[DFT-r2SCAN] BaNiP (space group P21/c, no. 14): colour CIELAB (L*) = 69, colour CIELAB (a*) = 7, colour CIELAB (b*) = 7, colour CIELAB (C*) = 10
[DFT-r2SCAN] CaLaRhGe2 (space group C2/m, no. 12): interband ε2 (0.5 eV) = 40, interband ε2 (0.75 eV) = 32, interband ε2 (1 eV) = 24, interband ε2 (1.25 eV) = 18, interband ε2 (1.5 eV) = 18, interband ε2 (2 eV) = 14
[DFT-r2SCAN] BaPd2PtIn4 (space group R-3m): nearest neighbours (Pd–In) = 2.80 Å, nearest neighbours (Pt–In) = 2.82 Å, nearest neighbours (Ba–In) = 3.53 Å
[DFT-r2SCAN] Li2Pr2Ge3 (space group Cmcm, no. 63): elastic constant (C44) = 40.6 GPa, elastic constant (C55) = 66.0 GPa, elastic constant (C66) = 53.7 GPa
[DFT-r2SCAN] Mn2Pt6B (space group Fm-3m, no. 225): site moments (Mn) = 4.33 μB, site moments (Pt) = 0.16 μB
[r2SCAN+rVV10] BiMnIn2S6 (space group P21/m, no. 11): field gradient Vzz (Bi) = -24.6 ×10²¹ V/m², field gradient's asymmetry (Bi) = 0.45, quadrupole coupling size (Bi) = 251 MHz, highest NQR line (Bi) = 41.1 MHz, field gradient Vzz (Mn) = 2.36 ×10²¹ V/m², field gradient's asymmetry (Mn) = 0.33
[DFT-r2SCAN] FeNi5Al6 (space group Cmmm) (remark: metallic, and in good metals electrons carry most of the heat): bulk over shear modulus = 1.85, longitudinal sound speed = 7.00 km/s, transverse sound speed = 3.93 km/s, mean sound speed = 4.37 km/s, Debye temperature = 572 K, minimum lattice thermal conductivity = 1.6 W/(m K)
[DFT-r2SCAN] ScZrN (space group P3m1, no. 156) (remark: metallic, and in good metals electrons carry most of the heat): electronic thermal conductivity by Wiedemann Franz at 300 K (PBEsol) = 19 W/(m K), bulk over shear modulus = 2.60, longitudinal sound speed = 6.01 km/s, transverse sound speed = 3.03 km/s, mean sound speed = 3.39 km/s, Debye temperature = 399 K, minimum lattice thermal conductivity = 1.0 W/(m K)
[DFT-r2SCAN] Sr2AlIrO6 (space group Fm-3m): sizes of spin moments (with spin-orbit coupling, Ir) = 0.56 μB
[DFT-r2SCAN] AcPtSnO6 (space group P-31c, no. 163): states at Fermi level with spin-orbit coupling = 0.58 per eV per atom
[r2SCAN+rVV10] NaYBr4 (space group P2/m, no. 10): volume = 31.4 Å³/atom
[r2SCAN+rVV10] PdAl2Cl8 (space group P21/c): gap slope with pressure = -123 meV/GPa, theoretical gap slope with log volume = 1.27 eV, theoretical least direct gap slope with log volume = 1.28 eV, hydrostatic bulk modulus = 10.3 GPa
[DFT-r2SCAN] SnReF6 (space group Fm-3m, no. 225): distance to the next valence band of its spin = 0.00 eV
[DFT-r2SCAN] ordered LaGe1.5Si0.5 (space group Imm2, no. 44): elastic constant (C44) = 11.2 GPa, elastic constant (C55) = 17.2 GPa, elastic constant (C66) = 42.3 GPa
[DFT-r2SCAN] V3W3B4 (space group Amm2, no. 38): plasma frequency = 4.12 eV, rms Fermi velocity = 3.72 ×10⁵ m/s, resistivity times mean free path = 12.2 ×10⁻¹⁶ Ω m², lowest plasma frequency = 3.47 eV, highest plasma frequency = 4.42 eV, resistivity times mean free path along best axis = 11.2 ×10⁻¹⁶ Ω m²
[DFT-r2SCAN] Sc4TaN5 (space group Immm, no. 71): wavelength (dip in reflectance) = 500 nm, reflectance (dip in reflectance) = 10 %
[r2SCAN+rVV10] Y4AuBiSe2 (space group P2/m): volume = 26.1 Å³/atom
[r2SCAN+rVV10] C11H10ClNO2S (space group P-1, no. 2): electron density of states mass = 6.3 m_e, effective density of conduction states at 300 K = 4e+20 per cm³, distance to the next conduction band = 0.02 eV, hole mass = 3.9 m_e, hole density of states mass = 7.4 m_e, effective density of valence states at 300 K = 5e+20 per cm³
[DFT-r2SCAN] Nb2Fe3Ga (space group P63/mmc, no. 194): colour CIELAB (L*) = 80, colour CIELAB (a*) = 0.00, colour CIELAB (b*) = 0.00, colour CIELAB (C*) = 0.00
[r2SCAN shifted to the HSE06 gap] AlTaO4 (space group I41md, no. 109): refractive index at long wavelengths = 2.04, electronic permittivity = 4.15, refractive index at 589 nm = 2.08, birefringence at long wavelengths = 0.085, birefringence at 589 nm = 0.088, Abbe number = 35
[DFT-r2SCAN] BaCu4O4 (space group P4/nbm, no. 125): theoretical band gap = 0.00 eV
[DFT-r2SCAN] LaNi4As3 (space group P4/mmm, no. 123): colour CIELAB (L*) = 76, colour CIELAB (a*) = -3, colour CIELAB (b*) = 10, colour CIELAB (C*) = 11
[r2SCAN+rVV10 shifted to the HSE06 gap] Sr5P8 (space group C2/m, no. 12): refractive index at long wavelengths = 2.81, electronic permittivity = 7.92, refractive index at 589 nm = 3.42, birefringence at long wavelengths = 0.086, birefringence at 589 nm = 0.075, onset of direct absorption at 1 per μm = 2.16 eV
[DFT-r2SCAN] YVN2 (space group P63/mmc, no. 194): distance to the next valence band of its spin = 0.00 eV